When MnAg2GeSe4 in Pmn21 is calculated with r²SCAN+rVV10, the elastic constant (C11) is 67.1 GPa, the elastic constant (C12) is 40.7 GPa, the elastic constant (C13) is 33.5 GPa, the elastic constant (C22) is 71.3 GPa, the elastic constant (C23) is 45.0 GPa and the elastic constant (C33) is 82.1 GPa.
We ran r²SCAN on BiRuO4 (bismuth ruthenium oxide) in P21/c (remark: elastically unstable) and found that its elastic constant (C46) is -18.0 GPa.
We ran r²SCAN+U on Fe3O2F4 in C2/m and found that its elastic constant (C44) is 58.4 GPa, its elastic constant (C55) is 46.8 GPa, its elastic constant (C66) is 24.4 GPa, its elastic constant (C15) is 5.8 GPa, its elastic constant (C25) is 1.3 GPa and its elastic constant (C35) is 4.9 GPa.
We ran r²SCAN on ε-cobalt metal in P4132 and found that its elastic constant (C11) is 286 GPa, its elastic constant (C12) is 186 GPa and its elastic constant (C44) is 96.8 GPa.
When BaCo4InO7 (barium cobalt indium oxide) in P1 is calculated with r²SCAN+U, the elastic constant (C44) is 35.1 GPa, the elastic constant (C55) is 34.4 GPa, the elastic constant (C66) is 40.9 GPa, the elastic constant (C14) is -1.4 GPa, the elastic constant (C15) is -0.4 GPa and the elastic constant (C16) is 0.0 GPa.
We ran r²SCAN on ScTi5Ru6 intermetallic in Immm and found that its elastic constant (C44) is 85.0 GPa, its elastic constant (C55) is 154 GPa and its elastic constant (C66) is 84.7 GPa.
When La4PdPt3 intermetallic in Pmm2 is calculated with r²SCAN, the elastic constant (C44) is 32.4 GPa, the elastic constant (C55) is 14.8 GPa and the elastic constant (C66) is 27.7 GPa.
When Y3MgPd2 intermetallic in P4/mmm is calculated with r²SCAN, the elastic constant (C11) is 114 GPa, the elastic constant (C12) is 52.8 GPa, the elastic constant (C13) is 54.6 GPa, the elastic constant (C33) is 53.8 GPa, the elastic constant (C44) is 31.0 GPa and the elastic constant (C66) is 30.3 GPa.